bixbyite In₂O₃, pair made of a missing In atom and a Be-on-In substitution, in the lowest form on its migration path / PBEsol (remark: the pair may not be bound; a rival form or path lies close; not checked against measurements) / lowest diagonal component of the elastic dipole tensor in its principal axes, for charge state -4 and a Fermi level at the valence band edge (positive if it swells the crystal): 0.3 eV / intermediate principal value of the elastic dipole tensor (positive = expansive) for charge state -4, Fermi level at the VBM: 4.2 eV / maximum eigenvalue of the elastic dipole tensor Pij for q = -4 and EF = E_VBM (positive = expansive): 7.5 eV